Simulation summary

crystal & space group & functional & heat of formation [eV per atom] \\
\hline
Ta9C8O2 & R-3m & r2SCAN+rVV10 & -1.02 \\